Simulation summary

formula; symmetry; functional; largest persistent d-electron local moment in the paramagnet [μB]; maximum instantaneous local moment of a d shell [μB]
Ca3Fe2O5Cl2; I4/mmm; PBEsol+DMFT; 4.607; 4.642